Within r2SCAN+rVV10, MnVCl4I2 [C2/m] is found to have a net spin moment of 0.75 μB per atom. Within LDA, MnPtCoGe [F-43m, No. 216] is found to have a net spin moment of 1.22 μB per atom. Within PBE+U, GdNi3In6 [Pmmn] is found to have a net spin moment of 0.72 μB per atom. VMn2Si [P4/mmm, No. 123] was studied in WC, where its net spin moment equals 0.21 μB per atom. Within HSE06, Tl2NiSnTe4 [I-42m] is found to have a net spin moment of 0.00 μB per atom. Within HSE06, Pb2ZnReO6 [I4/m] is found to have a net spin moment of 0.10 μB per atom. Within PBEsol, Cu4ReTe3Se [Cm, No. 8] (in the Cu4MnTe3Se lattice) is found to have a net spin moment of 0.08 μB per atom. CaCrRh2 [P4/mmm, No. 123] was studied in r2SCAN+SOC, where its net spin moment equals 0.68 μB per atom.